- θ-Al2O3 (C2/m, No. 12), Ga–Hf defect pair (Ga(Al)–Hf(Al)), charge 0, spin 1/2, on the Al site with 4 O at a mean 1.77 Å and the Al site with 6 O at a mean 1.93 Å, about C1 symmetry, nucleus: O with 2 Al at 1.77 to 1.83 Å and 1 Hf at 2.03 Å, 2.03 Å from the atom with the most spin: r2SCAN on HSE06 geometries (remark: this charge is never the stable one) ¹⁷O CQ -1.40 MHz, integrated spin magnetization in the atom's Voronoi volume 0.068 electrons
- hafnium oxide HfO2 (Pca2_1, No. 29), F–Ti defect pair (F(O)–Ti(Hf)), charge 0, spin 1/2, on the O site with 3 Hf at a mean 2.10 Å, about C1 symmetry, nucleus: O with 2 Hf at 2.01 to 2.09 Å and 1 Ti at 2.12 Å, 2.12 Å from the atom with the most spin: r2SCAN on HSE06 geometries (remark: the electron may be partly the host's own) ¹⁷O CQ 1.70 MHz, integrated spin magnetization in the atom's Voronoi volume 0.016 electrons
- monoclinic ZrO2 (P2_1/c, No. 14), substitutional Pt on the Zr site (Pt(Zr)), charge +1, spin 1/2, about C1 symmetry, nucleus: O with 1 Pt at 1.93 Å and 2 Zr at 2.34 to 2.38 Å, with the most spin: r2SCAN on HSE06 geometries ¹⁷O CQ 8.54 MHz, integrated spin magnetization in the atom's Voronoi volume 0.488 electrons